Simulation summary

Calculations on Sn-doped In2O3 (Ia-3, 4.8×10²⁰ cm⁻³, 1.56% of In sites substituted) (dopants: neutral and periodic, site neighbors: 6 O, lattice: undoped r2SCAN, site symmetry: -3, SOC: off) with LAK on r2SCAN geometries (remark: the same calculation in HSE06 missed its lab check; another form is close in energy, and other methods may prefer it) yield an εF − εv of 2.701 eV, an absorption-edge blueshift of 0.792 eV, a m*_opt (electrons) of 0.335 m_e and a bare plasma energy of 1.40 eV.